DFT results

| Crystal | Symmetry | System | Method | Remark | Result |
|---|---|---|---|---|---|
| U2N2Te | I4/mmm | (101) surface, 11.0 Å film | DFT (PBEsol) | - | mean nearest-neighbor separation 2.369 Å; film thickness t from the outermost nuclear positions 9.421 Å; closest atom–atom distance 2.088 Å |
| ScPd5Ag2 | - | (100) film, about 8 Å thick ({110} on the underlying tetragonal axes), with Au for the outermost Ag | DFT (PBEsol) | - | mean nearest-neighbor separation 2.721 Å; thickness excluding van der Waals radii 6.014 Å; distance from a substituted site to the nearest host atom in the film 2.793 Å |
| (10-10) trigonal Mn₄WNb surface | P-3m1 | 12.2 Å thick layer | DFT (PBEsol) | doubtful: the cells may be in different spin or electronic states, so their differences needn't come from the stated change | mean nearest-neighbor separation 2.393 Å; film thickness t from the outermost nuclear positions 10.83 Å; closest atom–atom distance 2.148 Å |
| (10-10) hexagonal Pt₂Ca surface | P6₃/mmc | 13.9 Å thick layer | r2SCAN meta-GGA | - | mean nearest-neighbor separation 2.801 Å; film thickness t from the outermost nuclear positions 12.48 Å; closest atom–atom distance 2.589 Å |
| (100) tetragonal tin monosulfide surface | P4/nmm | 10.4 Å thick layer | DFT (PBEsol) | - | mean nearest-neighbor separation 2.585 Å; film thickness t from the outermost nuclear positions 8.075 Å; closest atom–atom distance 2.459 Å |
| Ti2Si | I4/mcm | (100) surface, 9.1 Å film | r2SCAN meta-GGA | - | mean nearest-neighbor separation 2.540 Å; film thickness t from the outermost nuclear positions 7.667 Å; closest atom–atom distance 2.459 Å |
| Fe5Zn | Cmmm | (010) surface, 11.8 Å film | DFT (PBEsol) | - | mean nearest-neighbor separation 2.413 Å; film thickness t from the outermost nuclear positions 10.07 Å; closest atom–atom distance 2.366 Å |
| (100) tetragonal Pb₅SSe₃Te surface | I4mm | 8.7 Å thick layer | HSE06 hybrid DFT | - | mean nearest-neighbor separation 2.849 Å; film thickness t from the outermost nuclear positions 8.177 Å; closest atom–atom distance 2.714 Å |
| (010) orthorhombic Ga₅Ru₆Ta surface | Cmmm | 6.4 Å thick layer | r2SCAN meta-GGA | - | mean nearest-neighbor separation 2.595 Å; film thickness t from the outermost nuclear positions 4.354 Å; closest atom–atom distance 2.562 Å |
| (001) orthorhombic CaAs₂ surface | Pnma | 15.5 Å thick layer | r2SCAN meta-GGA | - | mean nearest-neighbor separation 2.678 Å; film thickness t from the outermost nuclear positions 13.91 Å; closest atom–atom distance 2.474 Å |
| Ba2SrGa | P4/mmm | (110) surface, 11.6 Å film | r2SCAN meta-GGA | - | mean nearest-neighbor separation 3.609 Å; film thickness t from the outermost nuclear positions 8.889 Å; closest atom–atom distance 3.398 Å |
| (010) monoclinic CoY₃Te surface | P2₁/m | 11.6 Å thick layer | r2SCAN meta-GGA | - | mean nearest-neighbor separation 2.672 Å; film thickness t from the outermost nuclear positions 10.72 Å; closest atom–atom distance 2.218 Å |